{"formula": "SH/H-terminated Ge(100)-(2×1), one SH and one H per dimer, with the SH groups all on one side of the row", "case": "etch step (*Ge)2(*GeH)Ge(SH) + H2O(g) → (*Ge)2Ge(OH)(SH) + *GeH2 (H2O breaking the Ge-Ge dimer bond), one Ge atom whose starting neighbours are S at 2.26, Ge at 2.45, Ge at 2.46 and Ge at 2.50 Å, A = 1.28 nm²", "xc": "HSE06-D3(BJ)//r2SCAN+rVV10", "remark": "not checked against measurements", "pre-reaction adsorption energy, negative for a bound state [eV]": -0.38, "reaction energy with the separated reactants as the zero of energy [eV]": 0.07}
{"formula": "amorphous SiO2 with 4.1 F per nm²", "case": "ligand transfer F* + SOCl2 → Cl* + SOFCl, which hands Cl to a top Si atom (originally bonded to 3 O and 1 F), 1.45 nm² cell", "xc": "ωB97M-V//r2SCAN+rVV10 with a CCSD(T) cluster correction", "remark": "not checked against measurements; one patch of a glass that a learned potential made; the surface is metastable, as it has a lower form", "pre-reaction adsorption energy, negative for a bound state [eV]": -0.49, "E_rxn, isolated reactants to isolated products [eV]": 0.54, "E(adsorbed products) − E(separated reactants) [eV]": 0.11, "product desorption energy [eV]": 0.43}
{"formula": "Si(100)-2×1 fully terminated by H–Si–Si–H dimers", "case": "reaction Si-H* + TaCl5 → Si-Cl* + TaHCl4 (ligand's swap with surface hydrogen), lateral cell size 1.18 nm²", "xc": "HSE06-D3(BJ)//r2SCAN+rVV10 with a ωB97M-V cluster correction", "remark": "not checked against measurements", "adsorption energy prior to reaction (negative values indicate binding) [eV]": -0.94, "E(separated products) − E(separated reactants) [eV]": 0.18, "energy change on going from infinitely separated reactants to surface-bound products, before any desorb [eV]": -0.41, "desorption energy of the gas-phase product [eV]": 0.59}
{"formula": "β-Si3N4(0001) with 6.0 NH2 and 6.0 NH per nm²", "case": "reaction N-H* + SnMe4 → N-SnMe3* + CH4 (first ligand exchange), 1.50 nm² cell", "xc": "HSE06-D3(BJ)//r2SCAN+rVV10", "remark": "not checked against measurements", "adsorption energy prior to reaction (negative values indicate binding) [eV]": -0.56, "E(separated products) − E(separated reactants) [eV]": -0.75, "energy change on going from infinitely separated reactants to surface-bound products, before any desorb [eV]": -0.93, "desorption energy of the gas-phase product [eV]": 0.18}
{"formula": "(0001) surface of α-Al2O3, hydroxylated with 15.3 bridging OH per nm²", "case": "reaction O-H* + GeMe4 → O-GeMe3* + CH4 (first ligand exchange), lateral cell size 1.37 nm²", "xc": "RPBE//r2SCAN+rVV10", "remark": "not checked against measurements", "adsorption energy prior to reaction (negative values indicate binding) [eV]": 0.27, "E(separated products) − E(separated reactants) [eV]": 1.53, "overall reaction energy at the most favourable site found (isolated reactants → isolated products) [eV]": 0.33, "energy change on going from infinitely separated reactants to surface-bound products, before any desorb [eV]": 1.66, "desorption energy of the gas-phase product [eV]": -0.14}
{"formula": "(110)-oriented InP with a clean surface", "case": "etch step CH2F2(g) → CH2F (on 1 P) + F (on 1 In) (CH2F2 breaking its C-F bond), A = 1.47 nm² per surface cell", "xc": "rev-vdW-DF2//r2SCAN+rVV10", "remark": "not checked against measurements", "pre-reaction adsorption energy, negative for a bound state [eV]": -0.30, "reaction energy with the separated reactants as the zero of energy [eV]": -0.99}
{"formula": "α-AlF3(01-12), 5c site", "case": "ligand transfer F* + HCl → Cl* + HF, which hands Cl to a top Al atom (originally bonded to 5 F), A = 1.92 nm² per surface cell", "xc": "RPBE//r2SCAN+rVV10", "remark": "not checked against measurements", "pre-reaction adsorption energy, negative for a bound state [eV]": -0.37}
{"formula": "4H-SiC(0001), with one OH on each top Si atom", "case": "reaction O-H* + ZnEt2 → O-ZnEt* + C2H6 (first ligand exchange), 0.98 nm² cell", "xc": "r2SCAN+rVV10", "remark": "not checked against measurements; on the hexagonally stacked one of this polytype's two terraces", "adsorption energy prior to reaction (negative values indicate binding) [eV]": -0.52, "E(separated products) − E(separated reactants) [eV]": -1.79, "energy change on going from infinitely separated reactants to surface-bound products, before any desorb [eV]": -2.07, "desorption energy of the gas-phase product [eV]": 0.28}